DFT results

1. alpha-Al₂O₃ (R-3c), yttrium-oxygen pair (Y(Al)–Oᵢ), charge +1, spin 1/2, about C1 symmetry, nucleus: O with 3 Al at 1.82 to 1.95 Å and 1 Y at 2.08 Å, 2.38 Å from the atom with the most spin: r2SCAN on HSE06 geometries eQV_zz/h at the ¹⁷O nucleus 2.82 MHz, Voronoi spin population of the atom 0.031 electrons
2. monoclinic HfO2 (P21/c), Sn on Hf's site next to interstitial Li, charge 0, spin 1/2, about C1 symmetry, nucleus: O with 2 Hf at 2.03 to 2.12 Å, 1 Sn at 2.18 Å and 1 Li at 2.21 Å, 2.18 Å from the atom with the most spin: r2SCAN on HSE06 geometries (remark: this charge is never the stable one) eQV_zz/h at the ¹⁷O nucleus -2.34 MHz, Voronoi spin population of the atom 0.076 electrons
3. monoclinic ZrO₂, silver at the zirconium position (Ag(Zr)), charge +2, spin 1/2, about C1 symmetry, nucleus: O with 3 Zr at 2.07 to 2.13 Å, 2.67 Å from the atom with the most spin: DD-PBE0 on HSE06 geometries (remark: a lower, rearranged state exists; the sign means little, as η is near 1) eQV_zz/h at the ¹⁷O nucleus -0.64 MHz